Crystal	Space group	Case	Method	Remark	Result
wurtzite CdSe	-	substitutional platinum impurity at the cadmium site, with the pure elements as reservoirs	HSE06	a hybrid suits this metal reservoir poorly; not checked against measurements	formation energy with the Fermi level at midgap 2.58 eV; ground-state defect charge for EF − EV = Eg/2 0.00 e; formation energy (charge +1, Fermi level at VBM) 2.03 eV; formation energy (charge 0, Fermi level at VBM) 2.58 eV; formation energy (charge -1, Fermi level at VBM) 4.02 eV
Cu	Fm-3m	cleavage along a (100) plane doped with Ti at Cu sites, 3.92 Ti per nm² or 1 per 4 primitive cells of the plane, neutral cell, cut between atomic planes 1.79 Å apart	RPBE on rescaled r²SCAN geometries	not checked against measurements	rigid ΔW_sep per Ti atom (doped minus pure crystal) 0.49 eV; ideal cleavage strength (rigid separation, estimated at the opening where the r2SCAN stress peaks) 19.0 GPa; relative change in peak traction compared with the pure crystal, estimated at the r2SCAN peak opening 4.4 %
W(NH2)Cl4 + NH3 → W(NH2)2Cl3 + HCl (gas-phase protonolysis)	-	-	transition-state theory with Eckart tunneling on ωB97M-V//ωB97X-D3(BJ)	this method missed its lab check on rates; strong spin-orbit coupling is left out	high-pressure-limit log₁₀(reaction efficiency per collision) at 100 °C -8.0; high-pressure-limit log₁₀(reaction efficiency per collision) at 200 °C -7.3; high-pressure-limit log₁₀(reaction efficiency per collision) at 300 °C -6.8; high-pressure-limit log₁₀(reaction efficiency per collision) at 400 °C -6.4
monoclinic HfO2	P21/c	Sr on Hf's site next to interstitial Li, charge 0, spin 1/2, about C1 symmetry, nucleus: Sr with 7 O at 2.27 to 2.52 Å, part of the defect, 4.43 Å from the atom with the most spin	HSE06	this charge is never the stable one; the isotropic part lacks core polarization	principal HFCC A(⁸⁷Sr), smallest in magnitude -6.18 MHz; ⁸⁷Sr A-tensor principal component (second largest in magnitude) -6.19 MHz; ⁸⁷Sr A-tensor principal value A3 (ordered by increasing magnitude) -14.8 MHz